NbSiC2 in P3m1, Mo substituting for Nb (site 2 of 2), 1 in 8 by GGA-PBEsol (remark: doubtful: it includes the strain energy of another functional's geometry) → substitution energy 0.68 eV
4H-ZnS(11-20), 7.7 Å film by RPBE (remark: doubtful: it includes the strain energy of another functional's geometry) → γ$_{surf}$ 0.35 J/m²
orthorhombic ordered Sn$_{0.5}$Si$_{0.5}$O$_2$(010) in Cmmm, no. 65, 6.5 Å film by PBE+D3(BJ) → calculated band-gap energy 1.53 eV
orthorhombic HfReS$_2$Te$_2$(110) in Imm2, no. 44, 5.3 Å film by GGA-PBE → γ$_{surf}$ 0.37 J/m²
trigonal ordered In$_{0.5}$Ga$_{0.5}$As(11-20) in P3m1, no. 156, 8.3 Å film by DFT-LDA (remark: doubtful: it includes the strain energy of another functional's geometry) → γ$_{surf}$ 0.58 J/m²
fcc Ru(311), 13.5 Å film by DFT-LDA → electronic density of states near the Fermi level (within about 0.2 eV) 1.178 states/eV per atom
hexagonal ThGa$_2$ in P6/mmm, no. 191, tantalum-on-thorium substitution ($\mathrm{Ta_{Th}}$), 1 in 8 by r2SCAN+SOC (remark: doubtful: it includes the strain energy of another functional's geometry) → substitution energy 3.79 eV
IrAl2 in P4/mmm, Zn substituting for Al, 1 in 16 by SevenNet-l3i5 (machine-learned potential) → substitution energy 0.27 eV
monoclinic MgSnO$_2$ in Pm, no. 6, neutral vacancy on the magnesium sublattice ($\mathrm{V_{Mg}}$) (site 2 of 3), 24-atom cell, from the pure elements by r²SCAN (remark: doubtful: it includes the strain energy of another functional's geometry) → formation energy 4.68 eV
w-BN in P63mc, (11-20) surface, 10.2 Å film by GGA-PBE → IP 6.71 eV
hexagonal GdCl$_3$(0001), 6.1 Å film by GGA-PBE → γ$_{surf}$ 0.35 J/m²
rock-salt CsI(001), 7.8 Å film by LDA (VWN) → calculated minimum direct band gap 3.777 eV; vs experiment: CsI (B2 (CsCl type), Pm-3m): band gap 6.4 eV (at zero pressure)